amorphous InGaO_x (In/Ga = 1/2), Ga atom (bonded to 4 O at 1.83 to 1.88 Å), defect-free, quenched sample 8 / r2SCAN with semicore states (remark: such values missed their lab check; a learned potential made the glass) / gallium-71 quadrupolar coupling C_Q: -13.5 MHz
amorphous InGaO_x (In/Ga = 1/5), Ga atom (bonded to 4 O; 3.86 Å from the defect) at an O vacancy (charge +2; the missing O was bonded to 3 Ga; nearest metals Ga at 2.2 Å, Ga at 2.3 Å, Ga at 2.3 Å, Ga at 3.4 Å and In at 3.4 Å) / HSE06 on r2SCAN geometries (remark: such values missed their lab check; a learned potential made the glass) / gallium-71 quadrupolar coupling C_Q: -15.0 MHz
InGaZnO4 with an amorphous structure, Ga atom (bonded to 5 O; 2.67 Å from the defect) at interstitial H (charge -1; as a hydroxyl; nearest metals Ga at 2.6 Å, Ga at 2.7 Å, In at 2.9 Å, Ga at 3.0 Å and Ga at 3.4 Å) / HSE06 on r2SCAN geometries (remark: such values missed their lab check; a learned potential made the glass; metals trap two of the electrons, and in HSE06 such forms are almost never as stable as charge +1; includes a lasting rearrangement of the glass; the sign means little, as η is near 1) / gallium-71 quadrupolar coupling C_Q: -23.1 MHz
amorphous 3:2:1 indium-gallium-zinc oxide, Ga atom (bonded to 4 O at 1.83 to 1.92 Å), defect-free, quenched sample 8 / r2SCAN with semicore states (remark: such values missed their lab check; a learned potential made the glass) / gallium-71 quadrupolar coupling C_Q: 20.8 MHz
amorphous 2:3:1 indium-gallium-zinc oxide, Ga atom (bonded to 4 O; 3.95 Å from the defect) at an O vacancy (charge +2; the missing O was bonded to 2 Ga and 1 Zn; nearest metals Ga at 2.0 Å, Zn at 2.1 Å, Zn at 2.7 Å, Ga at 3.2 Å and Ga at 3.2 Å) / LAK on r2SCAN geometries (remark: such values missed their lab check; a learned potential made the glass; includes a lasting rearrangement of the glass) / gallium-71 quadrupolar coupling C_Q: -17.0 MHz
amorphous Ga-Zn oxide (Ga:Zn = 2:1), Ga atom (with a share of the trapped electrons; neighbours O at 1.87, 1.92 and 1.98 Å; nearest metal Ga at 2.45 Å; 1.82 Å from the defect) at an O vacancy holding one H (charge -1; as H on metal; the missing O was bonded to 3 Ga; nearest metals Ga at 1.7 Å, Ga at 1.8 Å, Ga at 2.2 Å, Zn at 2.9 Å and Ga at 3.1 Å) / LAK on r2SCAN geometries (remark: such values missed their lab check; a learned potential made the glass; metals trap two of the electrons) / gallium-71 quadrupolar coupling C_Q: 25.4 MHz / quadrupolar asymmetry: 0.80
amorphous InGaO_x (In/Ga = 1/1), Ga atom (bonded to 4 O at 1.84 to 1.92 Å), defect-free, quenched sample 7 / r2SCAN with semicore states (remark: such values missed their lab check; a learned potential made the glass) / gallium-71 quadrupolar coupling C_Q: -21.5 MHz
amorphous GaZnO_x (Ga/Zn = 5/1), Ga atom (with a share of the trapped electrons; neighbours O at 1.91, 1.92 and 1.98 Å; nearest metal Ga at 2.60 Å; 1.38 Å from the defect) at an O vacancy (charge 0; the missing O was bonded to 3 Ga; nearest metals Ga at 1.4 Å, Ga at 1.6 Å, Ga at 2.0 Å, Ga at 2.8 Å and Zn at 3.1 Å) / LAK on r2SCAN geometries (remark: such values missed their lab check; a learned potential made the glass) / gallium-71 quadrupolar coupling C_Q: -17.8 MHz / quadrupolar asymmetry: 0.57
amorphous 4:1:1 indium-gallium-zinc oxide, Ga atom (bonded to 4 O; to 5 O without the defect; 2.95 Å from the defect) at an O vacancy with one H 4.2 Å away (charge -1; as H on metal; the missing O was bonded to 1 In and 2 Ga; the metals nearest to the vacant site are Zn at 1.7 Å, In at 1.8 Å, In at 2.3 Å, In at 2.4 Å and Ga at 3.5 Å) / r²SCAN (remark: such values missed their lab check; a learned potential made the glass; metals trap two of the electrons, and in HSE06 such forms are almost never as stable as charge +1) / gallium-71 quadrupolar coupling C_Q: 22.5 MHz / quadrupolar asymmetry: 0.59
amorphous Ga2O3, Ga atom (bonded to 4 O; 3.50 Å from the defect) at an O vacancy with one H 3.0 Å away (charge -1; as H on metal; the missing O was bonded to 3 Ga; the metals nearest to the vacant site are Ga at 1.0 Å, Ga at 1.8 Å, Ga at 2.5 Å, Ga at 3.0 Å and Ga at 3.2 Å) / LAK on r2SCAN geometries (remark: such values missed their lab check; a learned potential made the glass; metals trap two of the electrons; includes a lasting rearrangement of the glass; the sign means little, as η is near 1) / gallium-71 quadrupolar coupling C_Q: -12.8 MHz
amorphous Ga-Zn oxide (Ga:Zn = 1:1), Ga atom (bonded to 4 O; 2.40 Å from the defect) at an O vacancy holding two H (charge +2; as one H on metal and a hydroxyl; the missing O was bonded to 2 Ga and 1 Zn; nearest metals Ga at 1.7 Å, Ga at 1.9 Å, Zn at 2.3 Å, Zn at 2.7 Å and Ga at 3.4 Å) / HSE06 on r2SCAN geometries (remark: such values missed their lab check; a learned potential made the glass) / gallium-71 quadrupolar coupling C_Q: 17.7 MHz
amorphous InGaO_x (In/Ga = 2/1), Ga atom (bonded to 4 O; 2.88 Å from the defect) at an O vacancy (charge +2; the missing O was bonded to 2 In and 1 Ga; nearest metals In at 2.2 Å, In at 2.2 Å, Ga at 2.9 Å, In at 3.1 Å and Ga at 3.2 Å) / LAK on r2SCAN geometries (remark: such values missed their lab check; a learned potential made the glass) / gallium-71 quadrupolar coupling C_Q: -13.7 MHz